Simulation summary

According to HSE06, BaSr₂SnO (space group P4/mmm) (remark: doubtful: it includes the strain energy of another functional's geometry) has a Ba₃SnO–Sr₃SnO mixing energy (Pm3̄m endmembers as reference) of 23.62 meV/atom.